Computed values

Co-Rh compound CoRh₃ (Cmmm)
functional: vdW-DF-C09
density of states within about 0.2 eV of the Fermi level: 1.768 states/eV per atom
mean Fermi velocity: 3.068 10⁵ m/s
spin polarisation near the Fermi level: -33.23 %
largest spin moment on one atom: 1.742 μB